Calculated properties

Within DFT-HSE06, orthorhombic Pb2HfO6 in Pbcn is found to have a theoretical Eg (direct) of 2.14 eV.
TaRu in P2/m was studied in DFT-r2SCAN, where its net magnetization equals 0.00 μ_B/atom.
MgIn14TcO24 in P-1 was studied in DFT-r2SCAN, where its volumetric mass density equals 6.82 g/cm³, its formation energy with respect to competing phases equals 14 meV atom⁻¹ and its atomization energy per atom equals 4.62 eV per atom.
LaTaON2 in Pna21 was studied in DFT-r2SCAN, where its G equals 111 GPa and its elastic modulus equals 280 GPa.